Compound	Case	Functional	Remark	Result
one Hf atom on suspended single-layer 1T-PtS2 with a closest-spaced pair of V_S, one per face	-	rev-vdW-DF2 on r²SCAN+rVV10 geometries	not checked against measurements; may not be converged; the empty opening is metastable; a trap on the path costs more to leave; leaving the opening costs more	energy barrier for passing through the monolayer from the landing site 0.17 eV
α-arsenic selenide	Mo_As defect, on the 4e site with 3 Se neighbours at a mean 2.43 Å	DD-RSH-CAM	a lower state may be missing; a charge may not be stable	max. stable charge state q 2 e
W-site Cu at the symmetric tilt grain boundary with (114) boundary plane and [1-10] tilt axis in C11b WSi2	substituting on the most open W site, one solute atom per 0.82 nm²	r2SCAN	not checked against measurements	ΔE_seg from a substitutional site in bulk WSi2 (negative = attractive) -1.38 eV
the reaction CHCHCHCHCCHC* + O* → CHCCHCHCCHC* + OH* on Ru(10-11)	-	optB88-vdW//rev-vdW-DF2	the same calculation in rev-vdW-DF2 missed its lab check	transition-state energy relative to the separately adsorbed reactants 1.43 eV